Calculated properties

an extra Y atom in amorphous Si4O5N2, charge +2, Fermi level at mid-gap, mean over cells' lowest sites | r²SCAN+rVV10 on r²SCAN geometries (remark: not checked against measurements; a learned potential made the glass) | incorporation energy with respect to bulk Y -0.75 eV | insertion energy relative to an isolated Y atom -5.09 eV
additional ruthenium atom in an amorphous SiBCN matrix containing 8% hydrogen, charge +4, Fermi level at mid-gap, mean over cells' lowest sites | PBEsol on r²SCAN geometries (remark: not checked against measurements; the glass is a bond-switching model; the guest binds to a flaw of the glass in some cells; the glass settled further in some cells; charge or spin leaves the guest in some cells) | incorporation energy with respect to bulk Ru 5.68 eV | insertion energy relative to an isolated Ru atom -2.09 eV
NbB2 (P6/mmm), Ru on B's site | PBEsol on r²SCAN geometries (remark: not checked against measurements) | dissolution energy of Ru with elemental bulk Ru and B as reference states 2.95 eV
Ta2N (No. 162), Ag incorporated on the Ta sublattice (Ag_Ta), rich limits set by the pure elements or spontaneous vacancies, ignoring other compounds | RPBE on r²SCAN geometries (remark: not checked against measurements) | heat of solution of bulk silver at the Ta-rich limit 3.19 eV | heat of solution of bulk silver at the N-rich limit 2.02 eV